DFT (LDA) predicts that antiperovskite BiMg3N has a bulk modulus B0 of 84 GPa.